formula & system & method & remark & optical permittivity along a & optical permittivity along b & optical permittivity along c \\
\hline
rutile TiO2 & (111) film strained 50% of the way to the lattice of SnO2, space group Cc, the ideal rutile cell's axes a ≤ b & GGA-PBEsol & the same calculation in PBEsol on the r2SCAN+rVV10 structure missed its lab check & 6.80 & 6.80 & 8.41 \\
perovskite-type SrTiO3 in which barium replaces 4 of the strontium atoms in 8 formula units & one quasi-random cell, (001) film at +1% biaxial strain, space group Ama2, pseudocubic axes a ≤ b & PBEsol on r²SCAN+rVV10 geometries & this method missed its lab check; for one orientation of the dopants & 5.83 & 5.83 & 6.27 \\
rutile TiO2 with 2 Ti replaced by Al and 1 oxygen vacancy in a supercell of 8 formula units & lowest arrangement found, (101) film at -2% biaxial strain, space group P1, the ideal rutile cell's axes & LDA & the same calculation in PBEsol on the r2SCAN+rVV10 structure missed its lab check & 5.76 & 5.71 & 6.56 \\
TiO2 in its anatase form & (112) film at -1% biaxial strain, space group C2/c, the ideal anatase cell's axes a ≤ b & GGA-PBEsol & the same calculation in PBEsol on the r2SCAN+rVV10 structure missed its lab check & 6.87 & 6.87 & 6.26 \\
BaZrO3 (perovskite) & (001) film at -2% biaxial strain, space group I4/mcm, pseudocubic axes a ≤ b & PBEsol on r²SCAN+rVV10 geometries & this method missed its lab check & 4.94 & 4.94 & 4.97 \\
anatase polymorph of TiO2 with 2 O-site vacancies and substitution of 4 Ti by Ga per 8 formula units & lowest arrangement found, stress-free, space group P1, the ideal anatase cell's axes a ≤ b & LDA & the same calculation in PBEsol on the r2SCAN+rVV10 structure missed its lab check; the anatase cell is probably only metastable; the anatase cell is partly reconstructed & 4.70 & 4.89 & 5.24 \\
a (100) superlattice of rutile TiO2 and GeO2 & 7 and 1 cation planes in turn, stress-free, space group P2/m, the ideal rutile cell's axes & GGA-PBEsol & the same calculation in PBEsol on the r2SCAN+rVV10 structure missed its lab check & 6.80 & 6.86 & 8.35 \\
rutile TiO2 with 2 Y for Ti and 2 interstitial Li in 8 formula units & lowest arrangement found, stress-free, space group C2, the ideal rutile cell's axes a ≤ b & LDA & the same calculation in PBEsol on the r2SCAN+rVV10 structure missed its lab check & 5.48 & 5.54 & 6.27 \\
perovskite CaTiO3:Sc,Nb (1 Sc_Ti + 1 Nb_Ti per 8 f.u.) & lowest arrangement found, stress-free, space group P1, pseudocubic axes a ≤ b ≤ c & PBEsol on r²SCAN+rVV10 geometries & this method missed its lab check & 5.86 & 5.88 & 5.80 \\
rutile TiO2 & (100) film clamped to the lattice of MoO2, space group C2, the ideal rutile cell's axes & GGA-PBEsol & the same calculation in PBEsol on the r2SCAN+rVV10 structure missed its lab check & 6.48 & 6.81 & 8.53 \\
anatase polymorph of TiO2 with 2 O-site vacancies and substitution of 4 Ti by Al per 8 formula units & lowest arrangement found, stress-free, space group P1, the ideal anatase cell's axes a ≤ b & PBEsol on r²SCAN+rVV10 geometries & this method missed its lab check; the anatase cell is probably only metastable; the anatase cell is partly reconstructed & 4.12 & 4.19 & 4.63 \\
perovskite SrTiO3 with 4 Sr replaced by La and 4 Ti by Ga in a supercell of 8 formula units & one quasi-random cell, stress-free, space group P1, pseudocubic axes a ≤ b ≤ c & PBEsol on r²SCAN+rVV10 geometries & this method missed its lab check & 5.44 & 5.43 & 5.52 \\